Relaxed structures from a DFT study of these cases:
- H2O adsorbed on a full inhibitor layer of butylphosphonic acid (bound by BuPO3H2 → PC4H10O3* + H*; 3.8 per nm²) on bare C54-TiSi2(001)
- the reaction C4H10O3P* + H2O → BuPO3H2 + OH* at a full inhibitor layer of butylphosphonic acid (bound by BuPO3H2 → PC4H10O3* + H*; 3.8 per nm²) on bare C54-TiSi2(001)

They can include metastable forms and reference structures, such as a clean host or a free molecule. Learned potentials proposed many of the starting structures, and made any amorphous part.

A slab (C24H68O19P6Si64Ti32), relaxed in r2SCAN+rVV10 with the first 48 atoms held:
213
Lattice="12.5473 0 0 -1.763 12.492 0 0 0 30" pbc="T T F"
Si 4.962 0.254 6
Ti 2.242 0.781 6
Si 12.07 1.307 6
Si 9.447 1.816 6
Ti 6.727 2.342 6
Si 4.008 2.869 6
Si 1.384 3.377 6
Ti 11.212 3.904 6
Si 8.493 4.43 6
Si 5.869 4.939 6
Ti 3.15 5.465 6
Si 0.43 5.992 6
Si 10.354 6.5 6
Ti 7.634 7.027 6
Si 4.915 7.553 6
Si 2.292 8.062 6
Ti -0.428 8.588 6
Si 9.4 9.115 6
Si 6.776 9.623 6
Ti 4.057 10.15 6
Si 1.338 10.676 6
Si -1.286 11.184 6
Ti 8.542 11.711 6
Si 5.822 12.238 6
Ti 0 0 8.127
Si 9.828 0.527 8.127
Si 7.204 1.035 8.127
Ti 4.485 1.562 8.127
Si 1.765 2.088 8.127
Si 11.689 2.596 8.127
Ti 8.97 3.123 8.127
Si 6.25 3.65 8.127
Si 3.627 4.158 8.127
Ti 0.907 4.684 8.127
Si 10.735 5.211 8.127
Si 8.112 5.719 8.127
Ti 5.392 6.246 8.127
Si 2.673 6.773 8.127
Si 0.049 7.281 8.127
Ti 9.877 7.808 8.127
Si 7.158 8.334 8.127
Si 4.534 8.842 8.127
Ti 1.815 9.369 8.127
Si -0.905 9.896 8.127
Si 9.019 10.404 8.127
Ti 6.299 10.931 8.127
Si 3.58 11.457 8.127
Si 0.956 11.965 8.127
Si 8.166 2.034 10.221
Ti 2.689 3.115 10.234
Si 0.009 3.595 10.248
Si 9.873 4.244 10.224
Ti 3.621 7.775 10.217
Si 10.81 8.845 10.25
Si 9.929 11.365 10.22
Si 0.92 1.023 10.284
Ti 10.748 1.547 10.344
Si 5.258 2.711 10.255
Si 4.441 5.244 10.3
Si 1.85 5.666 10.313
Ti -0.859 6.243 10.255
Si 8.907 6.823 10.253
Si 6.307 7.304 10.264
Si 0.912 8.25 10.261
Ti 8.054 9.411 10.309
Si 5.327 9.912 10.254
Si 2.748 10.353 10.31
Ti 0.066 10.891 10.308
Si 7.239 11.953 10.317
Si 3.568 0.547 10.35
Ti 7.172 4.673 10.411
Ti 4.489 12.488 10.388
Si 6.729 2.275 12.054
H 3.971 12.079 12.151
Si 10.231 3.149 12.269
Si -0.368 4.787 12.26
Si 11.239 7.595 12.348
Si 8.611 8.039 12.311
Si 2.964 8.918 12.342
Si 9.586 12.468 12.254
Si 2.881 1.814 12.369
Si 2.123 4.268 12.416
Ti 9.621 5.657 12.41
Si 6.6 6.202 12.373
Si 3.995 6.5 12.385
Si 0.534 9.383 12.355
Si 5.558 11.337 12.393
Si -0.473 12.326 12.395
Ti 5.738 8.669 12.452
Ti 10.452 10.078 12.55
Ti 2.082 11.587 12.486
Ti 0.283 2.273 12.576
Ti 4.742 3.954 12.589
Ti 1.353 6.885 12.579
Si 7.837 10.69 12.617
Ti 8.875 0.903 12.683
H 4.152 9.681 13.101
Si 8.073 3.966 13.194
H 4.023 2.083 13.357
H 10.764 6.639 13.625
H 5.676 12.436 13.576
H 8.978 5.268 14.01
O 2.563 11.705 14.33
O 12.109 2.094 14.416
O 7.851 10.439 14.373
O 9.759 1.077 14.461
O 5.055 3.947 14.517
O 1.129 6.64 14.516
O 5.957 8.774 14.508
O 10.518 9.819 14.472
O 7.532 3.827 14.78
H 1.566 3.921 14.929
H 8.585 7.855 15.049
P 10.925 1.643 15.298
O 6.171 1.781 15.273
P 6.162 3.268 15.338
P 7.11 9.422 15.264
O 0.24 9.486 15.363
H 4.52 8.611 15.523
H 10.274 3.904 15.559
H 2.325 0.503 15.721
O 1.299 4.389 15.747
P -1.163 10.08 15.711
P 1.613 5.929 15.765
O 8.114 8.313 15.771
H 3.729 1.555 15.927
H 1.046 9.902 15.861
P 2.573 11.788 15.874
H 6.05 0.547 15.991
O 3.129 6.085 15.986
H 3.438 7.095 16.072
O -1.085 11.532 16.099
C 10.257 3.03 16.22
O 3.897 8.409 16.249
H 10.427 12.412 16.169
C 3.242 0.646 16.298
O 11.395 0.621 16.346
H 3.266 9.17 16.334
H 5.898 11.062 16.281
H 9.2 2.787 16.367
O 4.008 12.13 16.382
O 2.193 10.468 16.515
H 5.599 5.93 16.627
H 10.816 8.046 16.741
C 6.527 10.27 16.7
H 7.317 5.619 16.812
C 6.073 3.868 17.02
H -0.336 6.224 16.995
H 0.715 7.625 17.067
C 10.787 9.085 17.082
H 8.458 11.197 17.069
C 6.329 5.36 17.209
C 0.7 6.536 17.164
H 5.843 9.606 17.233
H 9.741 9.317 17.271
H 1.08 1.803 17.404
H 5.071 3.6 17.378
H 11.941 3.657 17.435
H 6.783 3.27 17.603
C 10.903 3.335 17.569
C 7.583 10.866 17.633
H 8.574 0.367 17.674
C 2.908 0.753 17.783
H 2.436 2.852 17.754
H 10.204 5.366 17.829
C 1.956 1.912 18.053
H 0.125 9.486 18.108
H 0.679 12.309 18.106
H 10.939 2.418 18.164
H 9.042 4.141 18.276
C 10.108 4.394 18.331
H 7.918 10.097 18.337
H 3.825 0.873 18.373
H 3.283 6.624 18.362
H 7.335 7.613 18.444
H 5.577 7.79 18.421
C -0.926 9.293 18.357
C 7.028 12.064 18.398
C 1.198 6.098 18.545
H 1.371 5.016 18.559
H -1.484 11.349 18.639
C 6.249 5.755 18.68
C 6.404 7.253 18.891
H -0.934 8.367 18.943
H 6.067 11.798 18.852
H 10.726 0.318 19.016
C 2.444 6.831 19.03
H 2.268 7.912 18.979
H 5.288 5.422 19.09
H 7.022 5.214 19.239
C -1.439 10.431 19.232
H 0.39 6.286 19.259
C 9.757 0.078 19.459
C 1.511 1.986 19.506
H 10.08 10.209 19.536
H 0.836 2.827 19.679
H 0.982 1.075 19.796
C 10.521 4.504 19.792
H 11.59 4.702 19.888
H 9.375 0.976 19.95
H 6.415 7.512 19.952
H 2.366 2.099 20.179
H 0.449 10.918 20.181
H 8.16 11.815 20.232
H 10.316 3.57 20.32
H 9.984 5.305 20.304
H 2.999 5.355 20.518
C 2.812 6.43 20.452
C -0.569 10.638 20.464
H 3.712 6.947 20.791
H -0.507 9.723 21.058
H -0.964 11.426 21.108
H 2.006 6.667 21.151

A slab (C24H68O19P6Si64Ti32), relaxed in r2SCAN+rVV10 with the first 48 atoms held:
213
Lattice="12.5473 0 0 -1.763 12.492 0 0 0 30" pbc="T T F"
Si 4.962 0.254 6
Ti 2.242 0.781 6
Si 12.07 1.307 6
Si 9.447 1.816 6
Ti 6.727 2.342 6
Si 4.008 2.869 6
Si 1.384 3.377 6
Ti 11.212 3.904 6
Si 8.493 4.43 6
Si 5.869 4.939 6
Ti 3.15 5.465 6
Si 0.43 5.992 6
Si 10.354 6.5 6
Ti 7.634 7.027 6
Si 4.915 7.553 6
Si 2.292 8.062 6
Ti -0.428 8.588 6
Si 9.4 9.115 6
Si 6.776 9.623 6
Ti 4.057 10.15 6
Si 1.338 10.676 6
Si -1.286 11.184 6
Ti 8.542 11.711 6
Si 5.822 12.238 6
Ti 0 0 8.127
Si 9.828 0.527 8.127
Si 7.204 1.035 8.127
Ti 4.485 1.562 8.127
Si 1.765 2.088 8.127
Si 11.689 2.596 8.127
Ti 8.97 3.123 8.127
Si 6.25 3.65 8.127
Si 3.627 4.158 8.127
Ti 0.907 4.684 8.127
Si 10.735 5.211 8.127
Si 8.112 5.719 8.127
Ti 5.392 6.246 8.127
Si 2.673 6.773 8.127
Si 0.049 7.281 8.127
Ti 9.877 7.808 8.127
Si 7.158 8.334 8.127
Si 4.534 8.842 8.127
Ti 1.815 9.369 8.127
Si -0.905 9.896 8.127
Si 9.019 10.404 8.127
Ti 6.299 10.931 8.127
Si 3.58 11.457 8.127
Si 0.956 11.965 8.127
Si 8.166 2.037 10.22
Si 5.255 2.708 10.25
Ti 2.687 3.116 10.233
Si 9.873 4.242 10.214
Si 8.913 6.823 10.244
Ti 3.616 7.775 10.216
Si 9.93 11.356 10.233
Si 3.566 0.548 10.346
Si 0.925 1.018 10.293
Ti 10.752 1.544 10.348
Si 0.009 3.605 10.263
Si 4.447 5.236 10.289
Si 1.844 5.668 10.321
Ti -0.861 6.241 10.259
Si 6.299 7.308 10.251
Si 0.906 8.25 10.27
Si 10.811 8.842 10.265
Ti 8.052 9.413 10.316
Si 5.332 9.917 10.252
Si 2.747 10.365 10.297
Ti 0.065 10.89 10.303
Si 7.238 11.952 10.318
Ti 7.175 4.665 10.404
Ti 4.491 12.49 10.382
Si 6.703 2.248 12.051
H 3.977 12.079 12.139
Si 10.249 3.155 12.251
Si -0.344 4.811 12.291
Si 6.685 6.215 12.346
Si 4.05 6.489 12.337
Si 8.63 8.037 12.304
Si 2.962 8.962 12.311
Si 9.591 12.462 12.267
Si 2.892 1.818 12.369
Si 2.133 4.287 12.427
Ti 9.6 5.642 12.393
Si 11.244 7.567 12.373
Ti 5.751 8.66 12.448
Si 0.519 9.397 12.362
Si 5.564 11.339 12.381
Si -0.472 12.297 12.408
Ti 2.087 11.585 12.47
Ti 0.299 2.272 12.58
Ti 4.756 3.968 12.557
Ti 1.39 6.903 12.599
Ti 10.434 10.059 12.572
Ti 8.864 0.924 12.659
Si 7.833 10.719 12.674
H 4.145 9.64 13.126
Si 8.056 3.926 13.168
H 4.047 2.131 13.343
H 10.742 6.612 13.635
H 5.677 12.47 13.556
H 8.935 5.204 13.973
O 2.645 11.665 14.297
O 12.15 1.99 14.417
O 6.061 8.639 14.426
O 7.734 10.554 14.443
O 9.704 1.196 14.476
O 5.019 4.122 14.548
O 1.458 6.787 14.576
O 10.393 9.696 14.57
O 7.492 3.777 14.754
H 9.125 8.725 15.196
P 7.101 9.378 15.237
P 10.897 1.751 15.276
O 5.947 1.879 15.324
H 10.525 4.073 15.262
H 3.851 5.236 15.27
P 6.097 3.36 15.362
O 0.159 9.631 15.355
O 8.285 8.418 15.629
H 2.231 0.255 15.696
H 3.561 1.414 15.692
O 3.308 8.117 15.739
P 2.368 6.879 15.783
P -1.271 10.111 15.768
P 2.591 11.738 15.835
H 0.971 9.984 15.869
C 10.413 3.3 16.031
O 3.278 5.626 15.974
H 2.918 9.022 15.983
H 5.952 0.604 16.071
O -1.33 11.568 16.113
C 3.165 0.526 16.197
H 9.347 3.223 16.246
H 11.932 0.024 16.268
H 8.044 1.207 16.297
O 11.218 0.774 16.441
H 5.622 10.741 16.404
O 3.975 12.161 16.412
O 2.255 10.386 16.451
H 7.554 5.57 16.715
C 6.335 9.972 16.721
H 5.891 6.119 16.78
H 11.004 8.057 16.89
C 6.13 3.979 17.036
H -0.321 3.843 17.096
H 0.6 6.168 17.136
H 5.725 9.137 17.086
O 8.265 1.289 17.233
C 6.601 5.418 17.233
H 10.664 5.785 17.195
H 0.882 7.896 17.244
C 10.847 9.098 17.192
H 9.146 0.901 17.292
H 1.045 1.795 17.263
C 11.16 3.692 17.303
C 1.381 6.924 17.265
H 2.415 2.885 17.359
H 5.121 3.834 17.44
H 9.784 9.204 17.41
H 7.895 11.298 17.407
H 6.788 3.284 17.571
C 2.904 0.814 17.67
C 1.96 2.002 17.827
C 7.25 10.511 17.814
C 10.549 4.954 17.903
H 11.099 2.876 18.03
H 9.469 4.801 18.005
H 0.696 12.423 18.141
H 3.848 1.013 18.192
H 4.109 7.461 18.165
H 7.916 9.718 18.166
H 0.15 9.755 18.154
C -0.87 9.461 18.436
H 8.259 7.272 18.451
H 2.491 5.691 18.646
C 2.128 6.722 18.589
H 6.614 7.878 18.631
H 2.969 8.711 18.62
H -1.613 11.469 18.648
H 5.745 11.808 18.613
C 6.77 5.723 18.718
C 3.283 7.686 18.848
C 7.315 7.117 18.981
C 6.437 11.05 18.987
H -0.765 8.568 19.061
H 7.44 4.974 19.157
H -0.329 5.461 19.197
H 5.806 5.598 19.224
C 1.617 2.297 19.28
C 11.137 5.317 19.258
C 11.052 10.575 19.268
H 0.964 3.168 19.371
H 1.394 6.837 19.394
H 5.826 10.236 19.394
H 10.043 10.269 19.562
H 1.102 1.448 19.737
H 10.698 6.237 19.653
H 7.947 12.439 19.689
H 2.518 2.491 19.868
H 10.956 4.522 19.985
H 7.485 7.292 20.046
C 7.313 11.638 20.083
H 0.329 11.238 20.239
C 3.765 7.598 20.29
H 4.047 6.574 20.549
H 4.634 8.235 20.463
C -0.673 10.895 20.508
H 7.972 10.882 20.517
H 6.712 12.059 20.89
H 2.98 7.908 20.983
H -0.56 10.012 21.143
H -1.141 11.678 21.108

A slab (C24H66O18P6Si64Ti32), relaxed in r2SCAN+rVV10 with the first 48 atoms held:
210
Lattice="12.5473 0 0 -1.763 12.492 0 0 0 30" pbc="T T F"
Si 4.962 0.254 6
Ti 2.242 0.781 6
Si 12.07 1.307 6
Si 9.447 1.816 6
Ti 6.727 2.342 6
Si 4.008 2.869 6
Si 1.384 3.377 6
Ti 11.212 3.904 6
Si 8.493 4.43 6
Si 5.869 4.939 6
Ti 3.15 5.465 6
Si 0.43 5.992 6
Si 10.354 6.5 6
Ti 7.634 7.027 6
Si 4.915 7.553 6
Si 2.292 8.062 6
Ti -0.428 8.588 6
Si 9.4 9.115 6
Si 6.776 9.623 6
Ti 4.057 10.15 6
Si 1.338 10.676 6
Si -1.286 11.184 6
Ti 8.542 11.711 6
Si 5.822 12.238 6
Ti 0 0 8.127
Si 9.828 0.527 8.127
Si 7.204 1.035 8.127
Ti 4.485 1.562 8.127
Si 1.765 2.088 8.127
Si 11.689 2.596 8.127
Ti 8.97 3.123 8.127
Si 6.25 3.65 8.127
Si 3.627 4.158 8.127
Ti 0.907 4.684 8.127
Si 10.735 5.211 8.127
Si 8.112 5.719 8.127
Ti 5.392 6.246 8.127
Si 2.673 6.773 8.127
Si 0.049 7.281 8.127
Ti 9.877 7.808 8.127
Si 7.158 8.334 8.127
Si 4.534 8.842 8.127
Ti 1.815 9.369 8.127
Si -0.905 9.896 8.127
Si 9.019 10.404 8.127
Ti 6.299 10.931 8.127
Si 3.58 11.457 8.127
Si 0.956 11.965 8.127
Si 8.165 2.036 10.222
Si 5.255 2.709 10.249
Ti 2.687 3.118 10.233
Si 9.876 4.236 10.217
Si 8.914 6.82 10.245
Ti 3.614 7.777 10.214
Si 9.932 11.356 10.23
Si 3.563 0.551 10.348
Si 0.924 1.021 10.298
Ti 10.752 1.543 10.347
Si 0.009 3.603 10.264
Si 4.444 5.239 10.288
Si 1.842 5.668 10.321
Ti -0.861 6.239 10.256
Si 6.299 7.31 10.253
Si 0.904 8.252 10.272
Si 10.813 8.841 10.267
Ti 8.056 9.409 10.312
Si 5.328 9.915 10.252
Si 2.745 10.366 10.297
Ti 0.065 10.893 10.303
Si 7.24 11.952 10.31
Ti 7.173 4.665 10.408
Ti 4.491 12.489 10.381
Si 6.699 2.243 12.054
H 3.974 12.079 12.138
Si 10.242 3.144 12.259
Si -0.352 4.81 12.288
Si 6.687 6.221 12.348
Si 4.051 6.5 12.336
Si 8.635 8.032 12.302
Si 2.959 8.961 12.312
Si 9.596 12.462 12.263
Si 2.888 1.828 12.374
Si 2.127 4.287 12.429
Ti 9.602 5.636 12.396
Si 11.25 7.561 12.371
Si 0.517 9.404 12.364
Si 5.55 11.335 12.382
Si -0.468 12.302 12.419
Ti 5.747 8.662 12.456
Ti 2.083 11.586 12.472
Ti 0.289 2.275 12.594
Ti 4.754 3.974 12.551
Ti 1.389 6.902 12.6
Ti 10.443 10.052 12.582
Si 7.834 10.717 12.614
Ti 8.86 0.907 12.664
H 4.141 9.647 13.125
Si 8.052 3.922 13.165
H 4.045 2.148 13.346
H 10.744 6.611 13.633
H 5.666 12.451 13.563
H 8.943 5.201 13.979
O 2.645 11.688 14.297
O 12.085 2.07 14.424
O 6.053 8.674 14.447
O 7.796 10.53 14.369
O 9.713 1.091 14.465
O 5.026 4.172 14.538
O 1.464 6.778 14.575
O 10.426 9.65 14.579
O 7.491 3.779 14.752
H 9.118 8.715 15.225
P 7.115 9.423 15.216
P 10.876 1.668 15.29
H 3.874 5.272 15.256
O 5.891 1.941 15.394
P 6.09 3.412 15.37
H 10.068 3.876 15.414
O 0.191 9.501 15.41
H 2.235 0.298 15.676
H 3.571 1.453 15.675
O 3.286 8.152 15.734
O 8.267 8.446 15.662
P 2.372 6.895 15.781
P -1.23 10.044 15.776
P 2.585 11.774 15.834
H 0.991 9.942 15.877
O 3.313 5.665 15.97
H 2.897 9.054 15.986
H 5.953 0.642 16.063
O -1.218 11.51 16.088
C 3.164 0.571 16.181
C 10.241 3.094 16.161
H 5.727 10.956 16.207
H 10.289 12.45 16.201
O 11.313 0.68 16.393
O 3.972 12.198 16.409
H 9.251 2.802 16.527
O 2.246 10.427 16.457
C 6.403 10.208 16.634
H 7.606 5.638 16.686
H 5.955 6.223 16.656
H -0.456 3.895 16.949
C 6.132 4.096 17.023
H 10.939 8.033 16.953
H 8.286 11.213 17.027
H 0.643 6.112 17.137
H 5.754 9.487 17.138
H 1.038 1.857 17.241
C 6.631 5.532 17.172
H 10.392 5.663 17.207
H 0.846 7.851 17.249
C 10.82 9.088 17.22
H 2.416 2.939 17.3
C 11.09 3.631 17.308
C 1.389 6.903 17.268
H 5.118 3.988 17.426
H 9.759 9.245 17.418
H 8.307 0.338 17.534
C 2.896 0.872 17.65
H 6.768 3.413 17.6
C 7.405 10.874 17.582
C 1.96 2.069 17.792
C 10.415 4.846 17.939
H 11.227 2.847 18.06
H 9.366 4.597 18.137
H 0.68 12.488 18.125
H 3.838 1.071 18.176
H 4.08 7.593 18.151
H 0.128 9.719 18.188
H 7.756 10.142 18.318
C 6.802 12.081 18.293
H 8.289 7.401 18.386
H 6.658 8.058 18.441
C -0.901 9.458 18.465
H 2.578 5.725 18.633
C 6.742 5.907 18.647
C 2.152 6.733 18.586
H 2.868 8.769 18.61
H -1.602 11.485 18.612
C 3.247 7.767 18.84
H 5.856 11.796 18.765
H 10.46 0.47 18.851
C 7.314 7.298 18.87
H -0.42 5.543 19.079
H 5.754 5.83 19.113
H -0.826 8.577 19.114
C 1.635 2.4 19.241
H 7.372 5.166 19.154
C 11.073 5.303 19.231
C 9.514 0.19 19.32
H 0.979 3.271 19.317
C 11.042 10.61 19.261
H 1.418 6.796 19.397
H 10.583 6.192 19.636
H 10.024 10.335 19.562
H 1.13 1.561 19.727
H 9.087 1.081 19.785
H 2.542 2.615 19.812
H 7.431 7.52 19.932
H 11.025 4.519 19.99
H 7.971 11.966 20.117
H 0.331 11.265 20.212
C 3.746 7.719 20.277
H 4.574 8.411 20.435
H 4.095 6.717 20.541
C -0.679 10.954 20.492
H 2.95 7.983 20.977
H -1.131 11.766 21.063
H -0.586 10.091 21.157

A slab (C20H57O16P5Si64Ti32), relaxed in r2SCAN+rVV10 with the first 48 atoms held:
194
Lattice="12.5473 0 0 -1.763 12.492 0 0 0 30" pbc="T T F"
Si 4.962 0.254 6
Ti 2.242 0.781 6
Si 12.07 1.307 6
Si 9.447 1.816 6
Ti 6.727 2.342 6
Si 4.008 2.869 6
Si 1.384 3.377 6
Ti 11.212 3.904 6
Si 8.493 4.43 6
Si 5.869 4.939 6
Ti 3.15 5.465 6
Si 0.43 5.992 6
Si 10.354 6.5 6
Ti 7.634 7.027 6
Si 4.915 7.553 6
Si 2.292 8.062 6
Ti -0.428 8.588 6
Si 9.4 9.115 6
Si 6.776 9.623 6
Ti 4.057 10.15 6
Si 1.338 10.676 6
Si -1.286 11.184 6
Ti 8.542 11.711 6
Si 5.822 12.238 6
Ti 0 0 8.127
Si 9.828 0.527 8.127
Si 7.204 1.035 8.127
Ti 4.485 1.562 8.127
Si 1.765 2.088 8.127
Si 11.689 2.596 8.127
Ti 8.97 3.123 8.127
Si 6.25 3.65 8.127
Si 3.627 4.158 8.127
Ti 0.907 4.684 8.127
Si 10.735 5.211 8.127
Si 8.112 5.719 8.127
Ti 5.392 6.246 8.127
Si 2.673 6.773 8.127
Si 0.049 7.281 8.127
Ti 9.877 7.808 8.127
Si 7.158 8.334 8.127
Si 4.534 8.842 8.127
Ti 1.815 9.369 8.127
Si -0.905 9.896 8.127
Si 9.019 10.404 8.127
Ti 6.299 10.931 8.127
Si 3.58 11.457 8.127
Si 0.956 11.965 8.127
Si 8.186 2.022 10.204
Si 5.238 2.706 10.241
Ti 2.673 3.12 10.234
Si 0.002 3.629 10.219
Si 8.927 6.802 10.238
Ti 3.613 7.782 10.229
Si 3.568 0.542 10.33
Si 0.933 0.996 10.257
Ti 10.793 1.553 10.311
Si 9.895 4.182 10.264
Si 4.448 5.232 10.28
Si 1.841 5.681 10.308
Ti -0.871 6.238 10.26
Si 6.315 7.289 10.254
Si 0.892 8.263 10.272
Si 10.799 8.853 10.275
Ti 8.066 9.408 10.325
Si 5.316 9.933 10.331
Si 2.748 10.373 10.29
Ti 0.057 10.894 10.316
Si 9.906 11.4 10.275
Si 7.277 11.96 10.264
Ti 6.267 0.021 10.439
Ti 7.19 4.647 10.382
Si 6.706 2.295 12.004
H 3.793 12.236 12.111
Si 2.93 1.802 12.346
Si -0.344 4.786 12.274
Si 6.703 6.156 12.336
Si 4.037 6.468 12.329
Si 8.614 8.004 12.283
Si 2.922 8.985 12.31
Si 11.325 0.049 12.357
Ti 0.371 2.308 12.353
Si 10.323 3.05 12.355
Si 2.155 4.33 12.397
Ti 9.605 5.624 12.402
Si 11.223 7.561 12.371
Si 0.477 9.389 12.378
Si -0.503 12.351 12.404
Ti 5.752 8.537 12.49
Si 7.71 10.79 12.545
Si 5.38 11.298 12.497
Ti 2.05 11.581 12.496
Ti 8.757 0.883 12.631
Ti 4.766 3.974 12.558
Ti 1.368 6.918 12.573
Ti 10.39 10.036 12.61
Si 8.163 3.843 13.218
H 4.067 2.112 13.335
H 4.043 9.354 13.292
H 10.749 6.588 13.628
H 4.843 11.304 13.889
H 9.058 5.106 14.005
O 7.824 10.497 14.269
O 8.447 0.865 14.42
O 2.445 11.651 14.353
O 5.042 4.089 14.543
O 1.435 6.796 14.531
O 6.022 8.713 14.462
O 10.385 9.618 14.553
O 7.526 3.775 14.779
H 7.637 1.173 14.869
H 9.105 8.721 15.215
P 7.123 9.465 15.182
H 3.766 5.218 15.252
O 6.015 1.885 15.397
P 6.13 3.377 15.379
O 0.118 9.458 15.381
O 8.24 8.455 15.632
H 2.106 0.213 15.768
H 3.425 1.396 15.764
P 2.231 6.777 15.818
P -1.293 10.051 15.779
H 0.903 9.863 15.878
P 2.453 11.713 15.897
O 3.147 5.518 15.955
O 3.165 8.009 15.975
H 5.837 0.586 16.11
H 2.784 8.933 16.145
H 5.779 11.066 16.117
O -1.325 11.495 16.092
C 3.034 0.503 16.269
O 3.851 12.15 16.438
O 2.162 10.358 16.515
H 7.349 5.793 16.604
C 6.502 10.377 16.564
H 8.388 11.456 16.627
H 5.631 6.139 16.686
H 0.33 5.926 16.859
H 10.863 7.987 16.889
C 6.124 4.06 17.029
H 8.369 0.558 17.218
C 6.431 5.553 17.15
C 1.103 6.627 17.19
C 10.76 9.034 17.191
H 5.927 9.714 17.214
H 0.773 1.497 17.315
H 1.988 2.763 17.349
H 0.624 7.605 17.279
C 7.59 11.155 17.315
H 9.705 9.196 17.411
H 5.142 3.826 17.458
H 6.859 3.471 17.589
C 2.741 0.786 17.736
C 1.655 1.851 17.859
C 7.044 12.408 17.99
H 10.713 0.939 18.055
H 8.052 10.506 18.065
H 7.613 7.817 18.21
H 0.089 9.591 18.164
H 0.636 12.358 18.22
H 3.651 1.104 18.259
H 2.089 5.161 18.427
H 3.672 7.054 18.378
C -0.947 9.353 18.439
C 1.709 6.183 18.524
H 5.88 7.991 18.494
C 6.585 5.952 18.615
H -1.596 11.389 18.621
C 9.898 0.674 18.734
H 6.228 12.141 18.67
C 6.775 7.449 18.807
H 7.437 5.41 19.041
C 2.814 7.087 19.057
H 2.469 8.128 19.059
H -0.894 8.459 19.072
H 9.517 1.594 19.181
H 5.703 5.619 19.174
C 1.286 2.167 19.301
H 0.895 6.141 19.256
C 11.034 10.505 19.261
H 0.499 2.922 19.356
H 10.326 0.066 19.535
H 10.014 10.248 19.569
H 0.926 1.273 19.816
H 2.149 2.545 19.857
H 6.965 7.699 19.853
H 0.347 11.093 20.209
H 3.584 5.636 20.472
C 3.252 6.678 20.456
C -0.668 10.803 20.49
H 4.077 7.296 20.814
H -0.592 9.925 21.137
H -1.092 11.615 21.084
H 2.429 6.769 21.168
